Computed values

The (110) surface of CuAuSn (#216) (10.7 Å film) was studied in r²SCAN+SOC (remark: doubtful), where its N(E) within ~0.2 eV of EF equals 0.389 states/eV per atom.
The (110) surface of MgZrIrAl (#216) (4.5 Å film) was studied in vdW-DF-cx, where its ionization potential (IP) equals 3.2 eV.
A neutral Se-site vacancy (V_Se) (site 2 of 3) in Cd4Hg3Se3Te4 (#8) (42-atom cell, from the pure elements) was studied in MACE-MPA-0 (machine-learned potential), where its energy of formation equals 1.7 eV.
Within PET-OMat-S (machine-learned potential), a neutral Cu vacancy (site 3 of 3) in NiCu3Al6 (P3m1) (30-atom cell, from the pure elements) is found to have an energy of formation of 0.9 eV.